At the r2SCAN+rVV10 level, a C atom (bonded to N and 3 C) of intact adsorbed Ta(NtBu)(NEt2)3 on bare (010) surface of NiSi (space group Pnma, b < a and b < c) (adsorption density 0.44 nm⁻²) (remark: the thin slab distorts; the surface is metastable, as it has a lower form) shows a C–N bond length of 1.44 angstrom, a C–C bond length of 1.53 angstrom and a height relative to the topmost heavy atom of the surface before adsorption of 6.0 angstrom.
According to r2SCAN on HSE06 geometries, Li on Ga's site next to Ti on Ga's site in beta-Ga2O3 (C2/m) (charge +1, spin 1, on the Ga site with 4 O at a mean 1.84 Å and the Ga site with 6 O at a mean 2.00 Å, about C1 symmetry, nucleus: Ti with 6 O at 1.75 to 2.21 Å, part of the defect, 4.55 Å from the atom with the most spin) has a N↑ − N↓ in the atom's Voronoi cell of -0.001 electrons.
According to PBE0-D3(BJ)/SMD//B3LYP-D4, the aqueous HF + ZrF3(OSi(OH)3) reaction that gives Si(OH)4 + ZrF4 (undissociated solutes at 1 mol L⁻¹ in pure water, no explicit solvent molecules) (remark: checked against only a few measurements; the continuum hydrates HF too weakly) has a free energy of reaction ΔGr (T = 25 °C) of -36.8 kJ/mol.
According to r2SCAN meta-GGA, one additional O atom incorporated in an amorphous Zr41Si11N48 matrix (averaged over cells) (remark: not checked against measurements; leaves out a cell with no converged saddle; a learned potential made the glass) has a zero-point correction to the activation energy of permeation (from triplet O2 gas) of 0.01 eV.
At the HSE06 hybrid DFT level, O-site N with added H close to the a-Al2O3/a-InGa3Zn2O8 interface (6.3 Å into the a-InGa3Zn2O8 from interface 1) (remark: one site in one model) shows a M_tot (spin) for charge state +3 of 1 Bohr magnetons and a largest atomic Hirshfeld spin population, on N, charge state +3 of 0.61 Bohr magnetons.
At the r2SCAN on HSE06 geometries level, nickel on the hafnium site in HfSiO4 (I41/amd, #141) (charge -1, spin 3/2, about Cs symmetry, nucleus: O with 1 Si at 1.62 Å, 1 Ni at 2.13 Å and 1 Hf at 2.21 Å, 2.13 Å from the atom with the most spin) (remark: in a test radical the isotropic part was over 25% off the all-electron value) shows an isotropic ¹⁷O HFCC of -18.8 MHz and a ¹⁷O anisotropic HFCC A_aniso (A∥ = A_iso + 2A_aniso) of -3.75 MHz.
At the HSE06-D3(BJ)//r2SCAN+rVV10 level, the reaction O-SiH(NMe2)2* + glycol → O-SiH(NMe2)(OCH2CH2OH)* + HNMe2 (co-reactant's ligand exchange; following O-H* + SiH(NMe2)3 → O-SiH(NMe2)2* + HNMe2; the grafted Si is bonded to one O of the surface) on α-cristobalite SiO2(101) with 4.9 single silanols per nm² (1.63 nm² cell) (remark: r2SCAN+rVV10 missed its lab check on barriers) shows a forward barrier from the adsorbed state of 0.97 eV, a transition-state energy relative to the separated reactants of -0.05 eV and a back-reaction barrier from the surface-bound products of 1.29 eV.
According to rev-vdW-DF2, SiH3SiH2(ads) on Rh(211) with an initial acetylacetonate coverage of 1.7 per nm² (1.78 nm² cell, acac: acetylacetonate) has a net adsorbate charge (Bader partitioning of the electron density) of 0.35 e, a Δφ on adsorption of 0.03 eV and a highest-frequency harmonic mode of the adsorbate of 2185 cm^-1.
At the HSE06 hybrid DFT level, an interstitial N2 molecule in amorphous Ga-Zn oxide (Ga:Zn = 1:2) (mean over sites beside voids, Fermi level at the conduction band minimum, against N2 gas) (remark: a learned potential made the glass; not checked against measurements; without dispersion) shows an energy required to form the defect in charge state 0 of 0.59 eV.
At the rev-vdW-DF2//r2SCAN+rVV10 level, the reaction AlCl3(g) → AlCl2* + Cl* (dissociative adsorption; AlCl2 goes to the N atom and Cl to the Ga atom) at two top atoms that face each other across a trough (bare Ga and bare N) on bare GaN(10-10) surface (surface supercell of 1.32 nm²) (remark: r2SCAN+rVV10 missed its lab check on barriers) shows an Ea (relative to the adsorbed state) of 0.23 eV, a transition-state energy relative to the separated reactants of -2.82 eV and a reverse reaction barrier measured from an intermediate of 0.16 eV.
At the PBEsol on rescaled r2SCAN geometries level, a freestanding 1.13 nm (112) film of NbAs (I41md, #109) (thickness: 10 atomic layers, termination: asymmetric (Nb on top), adsorbate: O (ordered, top side only), coverage: 3.2 atoms/nm²) (remark: this method missed its lab check on elements' work functions) shows a (Φ_top + Φ_bottom)/2 of 4.58 eV.
At the LAK on r2SCAN geometries level, an O atom (neighbours Zn at 1.96 Å (which has 5 O), Zn at 1.99 Å (3 O), Zn at 2.00 Å (3 O), Zn at 2.00 Å (4 O); 2.54 Å from the defect) at an O vacancy holding one H (charge -1; as H on metal; the missing O was bonded to 2 Ga and 1 Zn; nearest metals Ga at 1.5 Å, Ga at 1.7 Å, Zn at 2.1 Å, Zn at 3.2 Å and Zn at 3.4 Å) in amorphous multicomponent oxide with In, Ga and Zn cations in a mole ratio of 1:1:2 (remark: such values missed their lab check; a learned potential made the glass; metals trap two of the electrons, and in HSE06 such forms are almost never as stable as charge +1) shows a ¹⁷O quadrupole coupling C_Q (eQV_zz/h) of -1.07 MHz and an EFG asymmetry parameter η of 0.50.
According to HSE06 + transition-state theory with r2SCAN prefactors, amorphous SnO2 containing an H_i defect (remark: a learned potential made the glass; the activation energy is too high, to judge by measurements on In-Ga-Zn oxides) has a standard deviation among samples of the activation energy of the defect diffusivity D, charge +1, 100 to 400 °C of 0.19 eV.
At the HSE06 hybrid DFT level, a pair made of oxygen on the nitrogen site and sulfur on the nitrogen site in wurtzite AlN (P63mc, #186) (charge +1, spin 1/2, about C1 symmetry, nucleus: Al with 3 N at 1.88 to 1.91 Å and 1 O at 2.04 Å, 2.69 Å from the atom with the most spin) (remark: this charge is never the stable one) shows a quadrupole coupling constant CQ(²⁷Al) of 12.0 MHz, an EFG asymmetry parameter η of 0.15, a N↑ − N↓ in the atom's Voronoi cell of 0.171 electrons, a local s-channel spin population (PAW-sphere projection) of 0.013 electrons, a Np↑ − Np↓ in the atom's PAW sphere of 0.034 electrons and an integrated d spin density inside the atomic PAW sphere of 0.016 electrons.
At the DFT (PBEsol) level, the band of the Ga-O stretch of OH bonded to Ga (one mode per cell) at the reacting site after the step O-SiH2(NEt2)* + H2O → O-SiH2(OH)* + HNEt2 (earlier: SiH2(NEt2)2 binds at O-H and loses NEt2 as HNEt2) on amorphous InGaZnO4 surface model (OH coverage = 6.9 nm⁻²) (simulation cell of 1.2 nm²) (remark: one small patch, and a learned potential made the glass; the product may have lower forms) shows an average interatomic distance in the bonds that stretch of 1.838 angstrom.
At the HSE06 on r2SCAN geometries level, an O atom (bonded to 2 In, 1 Ga and 1 Zn at 1.94 to 2.22 Å) in amorphous In-Ga-Zn oxide (In:Ga:Zn = 1:2:1) (defect-free, quenched sample 8) (remark: such values missed their lab check; a learned potential made the glass) shows a ¹⁷O quadrupole coupling C_Q (eQV_zz/h) of -2.16 MHz.